Computed values

HSE06-D3(BJ)//r2SCAN+rVV10 predicts that the etch step (*Si)2(*SiCl)SiCl + HCl(g) → (*Si)2SiCl2 + *SiHCl (HCl breaking the Si-Si dimer bond; biaxially strained by +2%) on Si(100)-2×1 with the dangling bond of every dimer atom saturated by one Cl (A_cell = 1.23 nm²) (remark: its k-points omit Γ, so the gap may be too wide) has a computed energy gap Eg of the thin slab with its surface states prior to the reaction of 1.91 eV, a HOMO level of the slab before the etch step (E_vac = 0) of -6.67 eV, an E_LUMO − E_vac of the slab before reaction of -4.76 eV, a computed band gap of the thin slab at the transition state, including surface states of 1.97 eV and a computed electronic gap of the thin slab model with surface-bound products, counting surface states of 1.94 eV.